Computed values

DFT-PBE predicts that the Ta$_{3}$Ge$_{5}$Si (001) surface (C2, #5) (d$_{slab}$ = 20.3 Å) has a work function of 4.4 eV. GFN1-xTB (tight binding) gives neutral $\mathrm{V_{Ge}}$ (site 1 of 3) in SiGe$_{7}$ (P-42m, #111) (biaxial ε$_{∥}$ = -1.5% on (001), 32 atoms/cell) a computed gap between filled and empty levels of 0.000 eV. PW91 predicts that the TaVC$_{2}$ (110) surface (P4/mmm, #123) (d$_{slab}$ = 6.5 Å) has a work function of 3.8 eV. DFT (r2SCAN) gives MoWP2O10 (P4mm) a formation energy of -2.3 eV/atom. DFT-PBEsol gives the CoNiSi$_{4}$ (101) surface (P4/mmm, #123) (d$_{slab}$ = 9.2 Å) a work function of 5.1 eV. hybrid DFT (HSE06) predicts that a sheet of SnSb2Te4 (R-3m) (1 layer) has an ionization potential of 5.1 eV. DFT-PBEsol predicts that the (100) surface of PtNiSi2 (Pmn21) (5.2 Å film) has a surface energy of 1.9 J/m2. PBE+D3(BJ) predicts that $\mathrm{Ga_{Sn}}$ in α-SnO (P4/nmm, #129) (1 in every 16 substituted) has a density of states within about 0.4 eV of the Fermi level of 0.096 states/eV per atom. DFT-PBE predicts that neutral $\mathrm{V_{O}}$ (site 5 of 6) in Hf$_{3}$ZrO$_{8}$ (Amm2, #38) (vs. pure elements, 24 atoms/cell) has a formation energy of 6.1 eV. HSE06@PBE predicts that Ga$_{2}$SeS (P3m1, #156) has a computed band gap of 1.9 eV. DFT (LDA) predicts that the body-centered cubic K (001) surface (d$_{slab}$ = 10.4 Å) has a surface energy of 0.3 J/m2. When K (bcc, Im-3m) is measured, the mean surface energy is 0.149 J/m². rVV10 predicts that a neutral Cr vacancy (site 1 of 2) in GeCr2SiTe6 (R3) (30-atom cell, from the pure elements) has a formation energy of 1.8 eV. DFT-PBE predicts that a neutral W vacancy (next to 2 Mo, 1 S and 5 Te) in W3MoS4Te4 (Pm) (24-atom cell, from the pure elements) (remark: doubtful: it includes the strain energy of another functional's geometry) has a formation energy of 1.6 eV. DFT-PBEsol gives Mo substituting for V in ZrVF6 (I4/mmm) (1 in 4) a substitution energy of 4.0 eV. DFT-PBEsol gives Hf$_{2}$Ge (I4/mcm, #140) a density of states within about 0.4 eV of the Fermi level of 0.431 states/eV per atom. PET-OMat-S (machine-learned potential) gives neutral $\mathrm{V_{Si}}$ (site 1 of 4) in Si$_{4}$CGe$_{3}$ (R3m, #160) (vs. pure elements, 32 atoms/cell) a formation energy of 1.8 eV. DFT-PBE predicts that Ga5As4Sb (Imm2) (remark: doubtful: it includes the strain energy of another functional's geometry) has a formation energy of -0.3 eV/atom. revTPSS gives neutral $\mathrm{V_{Ge}}$ (site 2 of 6) in Ge$_{3}$Si (P3m1, #156) (Ge-rich environment, 32 atoms per supercell) (remark: doubtful: it includes the strain energy of another functional's geometry) a formation energy of 2.3 eV. DFT (LDA) gives TaZrTe$_{2}$S$_{2}$ (P2/m, #10) a density of states within about 0.4 eV of the Fermi level of 0.481 states/eV per atom. DFT-PBEsol gives InAlO$_{3}$ (R3c, #161) an electron effective mass of 0.29 m_e. MACE-MPA-0 (machine-learned potential) predicts that In$_{3}$AlO$_{6}$ (R3, #146) has a volume of 12 Å³/atom. DFT-PBEsol gives GaAlP$_{2}$ (Pm, #6) a lattice constant a of 7.720 Å, a lattice constant b of 3.860 Å, a lattice constant c of 10.89 Å, a density of 3.246 g/cm³, a mean distance to the nearest neighbour of 2.360 Å and a β of the conventional cell of 90.00 °. DFT (LDA) predicts that an ultrathin sheet of SnSTe (Pm, #6) (number of layers: 1) (remark: doubtful) has a work function of 5.7 eV. PET-OMat-S+D3(BJ) (machine-learned potential) predicts that $\mathrm{Cd_{Al}}$ in In$_{5}$AlP$_{5}$As (P3m1, #156) (1 in every 4 substituted) has a substitution energy of 1.1 eV. vdW-DF-cx gives $\mathrm{Hf_{Ta}}$ in Na$_{2}$TaNbO$_{6}$ (R3, #146) (1 in every 4 substituted) a net spin moment of the cell of 1 μB and a largest spin moment on one atom of 0.112 μB. DFT-PBE gives a neutral Zn vacancy in TiZnTe4 (titanium zinc telluride) (P2/m) (periodic cell with 24 atoms) a density of states within about 0.4 eV of the Fermi level of 0.523 states/eV per atom. rSCAN gives the (010) surface of In2GaP3 (Imm2) (12.1 Å film) (remark: doubtful: it includes the strain energy of another functional's geometry) a surface energy of 0.8 J/m2. DFT-PBEsol predicts that HfTi2N3 (P-3m1) has a lattice constant a of 3.060 Å and a lattice constant c of 7.423 Å. WC gives a (010) surface slab of ZrSi (thickness ≈ 8 Å, C substituted for the outermost Si) a work function of 3.0 eV. AM05 gives the Cu$_{2}$NiSn (001) surface (Cmcm, #63) (d$_{slab}$ = 8.7 Å) a work function of 4.4 eV. PBE+D3 predicts that an ultrathin sheet of InGaSe$_{2}$ (Cm, #8) (number of layers: 1) (remark: doubtful) has an electron affinity of 4.2 eV. DFT-PBEsol gives the W$_{2}$MoTaN$_{4}$ (11-20) surface (P3m1, #156) (d$_{slab}$ = 4.3 Å) a density of states within about 0.2 eV of the Fermi level of 0.584 states/eV per atom.